Calculated properties

Calculations on tetragonal Nb<sub>4</sub>FeCu (P4/nbm, tetragonal) (1 + 1 superlattice) with DFT-r2SCAN yield a N(E) within ~0.4 eV of E<sub>F</sub> of 0.989 states/eV per atom.
With DFT-HSE06, we obtain for monoclinic Sr<sub>2</sub>AgMg (P2<sub>1</sub>/m, monoclinic) a N(E) within ~0.4 eV of E<sub>F</sub> of 0.675 states/eV per atom.
With SCAN, we obtain for orthorhombic PdAuSn<sub>8</sub> (C222, orthorhombic) (1 + 1 superlattice) a N(E) within ~0.4 eV of E<sub>F</sub> of 0.373 states/eV per atom.
With DFT-PBEsol, we obtain for WC-type RuB a N(E) within ~0.4 eV of E<sub>F</sub> of 0.299 states/eV per atom.
Calculations on orthorhombic SrNi<sub>2</sub>Ge (Pmmn, orthorhombic) with DFT-PBEsol (remark: doubtful: the average over energy may be far from the value at the Fermi level itself, and can even change the other way) yield a N(E) within ~0.4 eV of E<sub>F</sub> of 0.514 states/eV per atom.
With GW (G0W0@PBEsol), we obtain for L10 CoNi (P4/mmm) (1 + 1 superlattice) a N(E) within ~0.4 eV of E<sub>F</sub> of 1.073 states/eV per atom and a spin polarization near the Fermi level of -69.60 %.
With DFT-PBEsol, we obtain for hexagonal Cu<sub>4</sub>Sn<sub>2</sub>BiSb (P-6m2, hexagonal) (2 + 2 superlattice) a N(E) within ~0.4 eV of E<sub>F</sub> of 0.362 states/eV per atom.
With LDA+SOC, we obtain for monoclinic U<sub>2</sub>SbAsSe<sub>2</sub> (P2<sub>1</sub>/m, monoclinic) (2 + 2 superlattice) a N(E) within ~0.4 eV of E<sub>F</sub> of 1.840 states/eV per atom, a largest single-site spin moment (m<sub>max</sub>) of 1.510 μ_B and a maximum absolute m<sub>orb</sub> over all atomic sites of 1.892 μ_B.